| crystal | space group | functional | result |
|---|---|---|---|
| orthorhombic VW4O12 | #71 | r²SCAN | largest site-resolved magnetic moment 2.22 μ_B; magnetic polarization J 0.00 T; Fermi-level spin polarization magnitude 0.00 %; energy change from FM to the most stable non-FM ordering -4 meV per magnetic atom |
| spinel ZnIn2O4 | Fd-3m | r²SCAN | formation energy from the elements -1.76 eV/atom |